Cs3DyY2Se6 (C2/m) was studied in r2SCAN+rVV10, where its electron effective mass m* equals 0.47 m_0.
monoclinic MnRuAs₄ (manganese ruthenium arsenide) (P2/m) was studied in r²SCAN, where its C11 equals 234 GPa, its C12 equals 75.6 GPa, its C13 equals 49.1 GPa, its C22 equals 138 GPa, its C23 equals 24.0 GPa and its C33 equals 256 GPa.